DFT results

periclase (MgO), Au(Mg) center, charge 0, spin 1/2, about D4h symmetry, nucleus: Mg with 6 O at 2.04 to 2.11 Å, 4.24 Å from the atom with the most spin, mean of 4 alike; PBEsol on HSE06 geometries (remark: the isotropic part lacks core polarization); isotropic HFCC of magnesium-25 -3.68 MHz; ²⁵Mg axial hyperfine parameter b (A∥ = a + 2b) -0.46 MHz